{"compound": "the aqueous equilibrium [Co(C2H5O7P2)(H2O)3] ⇌ [Co(C2H4O7P2)(H2O)3]⁻ + H⁺", "system": "ligand, in any protonation state: 1-hydroxyethane-1,1-diphosphonate", "method": "ωB97M-V/SMD//B3LYP-D4 with no outer waters and a literature proton hydration energy", "remark": "this method missed its lab check; the method's mean absolute error on like measurements is 4.1 log units; a ligand is largely a radical, so the oxidation state is only formal", "acid ionization constant (pK_a) at 25 °C": -0.4, "standard reaction Gibbs energy at 25 °C [kJ/mol]": -2.3}
{"compound": "uncovered (111) face of platinum", "system": "surface Pt atom (bonded to 9 Pt, and to C of the adsorbate; 0.2 Å above the adsorbate-free surface's top heavy atom) beside the adsorbed product of the step AlMe2* → AlMe* + Me* (earlier: AlMe3 monomer dissociates at its bond to Me), coverage 0.94 per nm²", "method": "r2SCAN ΔSCF on r2SCAN+rVV10 geometries", "remark": "its lab check passed, but had no case like this; one Me had left the Al atom beforehand, which the equation doesn't show; the program warned about the relaxation's electronic state; the product may have lower forms", "Pt 4f7/2 BE (vs. EF, one-point calibration to experiment) [eV]": 71.40, "platinum 4f7/2 core-electron binding energy shift (ΔCEBE) from the same level in the substrate [eV]": 0.34, "initial-state Pt 4f7/2 chemical shift referenced to the substrate signal [eV]": -0.10, "final-state component of the Pt 4f7/2 CLS (referenced to the substrate line) [eV]": 0.44}
{"compound": "amorphous Ga-Zn mixed oxide with a molar Ga-to-Zn ratio of 5:1", "system": "Ga atom (bonded to 4 O at 1.80 to 1.90 Å) (the lower in coupling of 2 such), defect-free, quenched sample 3", "method": "r²SCAN", "remark": "such values missed their lab check; a learned potential made the glass", "⁷¹Ga quadrupole coupling constant (C_Q) [MHz]": -15.5, "asymmetry parameter η of the electric field gradient tensor": 0.61}
{"compound": "amorphous InGaZnO_x (In/Ga/Zn molar ratio 1/4/1)", "system": "Ga atom (bonded to 4 O; 3.46 Å from the defect) at interstitial H (charge +1; as a hydroxyl; nearest metals Ga at 2.5 Å, Ga at 2.5 Å, Ga at 2.8 Å, Ga at 2.8 Å and In at 3.0 Å)", "method": "r²SCAN", "remark": "such values missed their lab check; a learned potential made the glass; the sign means little, as η is near 1", "⁷¹Ga quadrupole coupling constant (C_Q) [MHz]": 14.4, "asymmetry parameter η of the electric field gradient tensor": 0.98}
{"compound": "aminated monoclinic HfO2(001) (bridging NH2: 3.8 nm⁻², bridging OH: 3.8 nm⁻²)", "system": "O atom (bonded to H and C, and to Hf of the surface; accepting an H bond from N, donating an H bond to O) of intact adsorbed iPrOH, coverage 0.95 per nm²", "method": "PBEsol ΔSCF on r2SCAN+rVV10 geometries", "remark": "its lab check passed, but had no case like this; the surface is metastable, as it has a lower form", "O 1s BE (vs. E_vac of the adsorbate-free surface, one-point calibration to experiment) [eV]": 537.70, "oxygen 1s core-electron binding energy shift (ΔCEBE) from the same level in the substrate [eV]": 2.89}
{"compound": "α-Al2O3", "space_group": "R-3c", "system": "interstitial Rh, in its lowest form at each charge", "method": "HSE06", "remark": "the supercell may bias an open shell's anisotropy; not checked against measurements", "minimum principal component of the elastic dipole tensor, charge state +1, Fermi level at the valence band maximum (positive for expansion) [eV]": 22.0, "intermediate principal component of the defect elastic dipole in charge state +1, Fermi energy at the valence-band maximum, positive for a defect that expands the host [eV]": 22.0, "highest principal component of the elastic dipole tensor, P_max (charge state +1, Fermi level at the valence band maximum, positive for expansion of the host) [eV]": 36.1}
{"compound": "4H-SiC", "space_group": "P63mc, #186", "system": "C_i–S_C, on the hexagonal site of C, net spin 1 μB at charge +1 and 0 μB at charge 0, in a metastable form at charge +1", "method": "r²SCAN", "remark": "it has rearranged away from the named sites; this method missed its lab check", "ε(+/0) − Ev [eV]": 0.35, "Ec − ε(+/0) [eV]": 2.26}
{"compound": "vanadium on In's site in free-standing monolayer InSe", "method": "HSE06", "remark": "a hybrid suits the metal reservoir poorly; not checked against measurements", "neutral formation energy relative to bcc vanadium and solid indium [eV]": 0.09}
{"compound": "elementary step SiH2Cl2* → SiH2Cl* + Cl* on the Co/Si-terminated CoSi(100) surface precovered by 1.3 iPr-amd nm⁻²", "system": "1.56 nm² cell, iPr-amd: N,N'-diisopropylacetamidinate", "method": "RPBE//rev-vdW-DF2", "remark": "the barrier may be too high, as the path starts above the reactants' lowest state; the clean surface's value is doubtful; the clean surface's cell may differ in width", "change in transition-state energy from the clean surface, with both energies relative to the gas [eV]": 0.78}
{"compound": "amorphous InGaZnO_x (In/Ga/Zn molar ratio 1/3/2)", "system": "O atom (bonded to 1 In, 1 Ga and 2 Zn; 2.87 Å from the defect) at an O vacancy holding one H (charge +1; as H on metal; the missing O was bonded to 2 Ga and 2 Zn; nearest metals Zn at 1.7 Å, Ga at 1.9 Å, Ga at 2.3 Å, Zn at 2.4 Å and Ga at 3.4 Å)", "method": "LAK on r2SCAN geometries", "remark": "such values missed their lab check; a learned potential made the glass", "¹⁷O NMR quadrupolar coupling parameter C_Q [MHz]": -2.47}
{"compound": "MoS2 monolayer with 2.9 added F atoms/nm²", "system": "recoil ejection of F from the surface, kick along the outward normal to the F atom, which has 1 F-Mo bond to the surface and is outermost, 1.40 nm² cell at 0 K, one trajectory after a recoil of 5.591 eV", "method": "r2SCAN molecular dynamics", "perpendicular kinetic energy E⊥ of F at 7.44 fs [eV]": 4.32, "perpendicular kinetic energy E⊥ of F at 16.35 fs [eV]": 2.69, "perpendicular kinetic energy E⊥ of F at 27.52 fs [eV]": 1.64, "perpendicular kinetic energy E⊥ of F at 41.04 fs [eV]": 1.12, "perpendicular kinetic energy E⊥ of F at 56.3 fs [eV]": 0.90}
{"compound": "SiO2", "space_group": "P41212, #92", "system": "α-cristobalite structure, in shear on (011) along [100], other stresses relaxed", "method": "PBEsol", "remark": "not checked against measurements; in r2SCAN an instability sets in before the peak", "γ_eng at τ_peak [%]": 50.7}
{"compound": "product complex of the gas-phase ligand exchange Sb(N(CH3)2)3 + Si2H6 → SbH(N(CH3)2)2 + CH3N(CH3)SiH2SiH3", "system": "singlet", "method": "ωB97X-D3(BJ)", "entropy with respect to the infinitely separated reactants (298 K, 1 bar) [J/(mol K)]": -173.4, "total Hirshfeld charge of the reactant 1 fragment [e]": 0.03}
{"compound": "α-BeO", "system": "F_O, net spin 0 μB at charge -1 and 1 μB at charge -2", "method": "HSE06", "remark": "one charge is never the lowest (negative U); such barriers missed their lab check, and real ones can be far lower", "Eb,n (classical, CC diagram, q = -1 before capture) [eV]": 0.40}
{"compound": "HfO2/SiO2 bilayer on (001) silicon", "system": "added N atom (bonded to 2 H at 1.00 to 1.01 Å and 1 Si at 1.71 Å; 0.3 Å into the amorphous SiO2 from the Si/SiO2 interface at the channel's upper face) at a Si dangling bond (backed by two Si and one O) with added NH2 (charge 0; 0.2 Å into the amorphous SiO2 from the Si/SiO2 interface at the channel's upper face) in a stack", "method": "HSE06", "remark": "one small model of the interface", "nitrogen partial atomic charge (IAO scheme, ground state) [e]": -0.91}
{"compound": "w-ZnO(0001) capacitor (Cu(111) electrodes, shorted, V = 0)", "system": "8 cation planes thick, fcc Cu strained to fit the film, abrupt single-domain model, planes counted from the interface that the polarization points away from", "method": "r2SCAN+rVV10", "remark": "not checked against measurements", "Bader charge averaged over the cations in cation plane 1 [e]": 1.25, "Bader charge averaged over the cations in cation plane 2 [e]": 1.27, "Bader charge averaged over the cations in cation plane 3 [e]": 1.27, "Bader charge averaged over the cations in cation plane 4 [e]": 1.27, "Bader charge averaged over the cations in cation plane 5 [e]": 1.27, "Bader charge averaged over the cations in cation plane 6 [e]": 1.27}
{"compound": "V2N", "space_group": "P-31m, #162", "system": "Na_V", "method": "r²SCAN", "q_Bader(Na) [e]": 0.76, "μ(Na) [μB]": 0, "relaxation volume [Å3]": 4.5, "minimum Na-N distance [Å]": 2.10}
{"compound": "bixbyite Sc2O3", "system": "Al_Sc, on the Sc site with 6 O neighbours at a mean 2.12 Å, net spin 1 μB at charge +1 and 0 μB at charge 0, in a metastable form at charge 0", "method": "HISS", "remark": "from an extrapolated curve; such values missed their lab check", "structural relaxation energy of the q = +1 state from the atomic positions of the q = 0 state [eV]": 1.69, "Huang–Rhys factor for lattice relaxation after the charge-state change 0 → +1, evaluated in charge state +1": 37}
{"compound": "H/Si(110) (H-capped everywhere but the reacting site)", "system": "band of the bend of SiH bonded to three Si (the lower in wavenumber of 2 such; 2 modes per cell) at the reacting site after the step Ge2H6(g) → GeH3* + GeH3* (at two bonded surface atoms (bare Ge and bare Ge)), 1.3 nm² cell", "method": "r2SCAN+rVV10", "remark": "the product may have lower forms", "intensity-weighted harmonic frequency ΣI_iω_i/ΣI_i [cm⁻¹]": 616, "harmonic frequency ω of the deuterated analog (D for H) [cm⁻¹]": 463}
{"compound": "uncovered (0001) face of cobalt", "system": "surface Co atom (bonded to 9 Co, and to P of the adsorbate; level with the adsorbate-free surface's top heavy atom; one of 3 alike) beside reacted PCl3 (split into P (on Co) and 3 × Cl (on Co)), coverage 1.19 per nm²", "method": "RPBE ΔSCF on r2SCAN+rVV10 geometries", "remark": "its lab check passed, but had no case like this; other products may be lower; about the mean of a spin-split line", "cobalt 2p3/2 core-electron binding energy shift (ΔCEBE) from the same level in the substrate [eV]": -0.06}
{"compound": "single Mg atom adsorbed on Rh(100)", "method": "r2SCAN+rVV10", "remark": "the program warned about an electronic state", "d(ad–Rh), shortest, most stable site [Å]": 2.64, "Δz from the clean surface's topmost atom, at the most stable binding site [Å]": 1.83, "Bader charge in the ground-state adsorption site [e]": 1.36, "abs(μ_spin) on the adatom (Hirshfeld, lowest site) [μB]": 0.00}
{"compound": "subsurface interstitial O under the Si/Ti-terminated Ti5Si3(0001) surface", "system": "2.1 O atoms/nm², most stable site up to 2.15 Å deep", "method": "RPBE on rescaled rev-vdW-DF2 geometries", "remark": "the same calculation in rev-vdW-DF2 missed its lab check on pure metals", "oxygen absorption energy from H2O gas with release of H2 gas (positive = endothermic) [eV]": -2.64, "ΔE relative to on-surface O [eV]": 0.05}
{"compound": "tetragonal P42/nmc Hf0.75Zr0.25O2 with Ti substituting 3.12% of the cations", "system": "stress-free, one quasi-random Hf23Zr8TiO64 cell", "method": "HSE06", "remark": "not checked against measurements", "theoretical bandgap energy (counting any defect levels) [eV]": 5.35}
{"compound": "polar orthorhombic (Pca21) ZrO2 with Lu on 6.25% of the cation sites and compensating vacancies on 1.56% of the O sites", "system": "clamped to the polar phase's (111) plane at -2% biaxial strain, in its own lowest orientation, one quasi-random Zr30Lu2O63 cell", "method": "LDA", "remark": "not checked against measurements", "smallest pseudocubic lattice constant [Å]": 4.999, "intermediate pseudo-cubic cell parameter [Å]": 5.026, "pseudocubic long-axis length [Å]": 5.168}